r²SCAN+rVV10 run on Ba5Hf4TaN10 [P4/n] finished: cell volume per atom = 17.5 Å3/atom
PBEsol, harmonic run on Ni [Pm-3n] finished: lowest Γ-point optical phonon frequency (PBEsol, negative if imaginary) = 84 cm-1, ω_max(Γ) (PBEsol, no NAC) = 410 cm-1, lowest cell-doubling zone-boundary phonon frequency from PBEsol (imaginary frequencies given as negative) = -32 cm-1, PBEsol frequency of the most unstable phonon mode (negative, or 0 if no mode is unstable) = -32 cm-1, maximum phonon frequency (PBEsol) = 411 cm-1
PBEsol run on Ti2Nb2C3As [P6_3/mmc] finished: enthalpy of formation = -0.79 eV per atom
r²SCAN+rVV10 run on Ba2LaCu2Si2 [R-3m] finished: cell volume per atom = 29.4 Å3/atom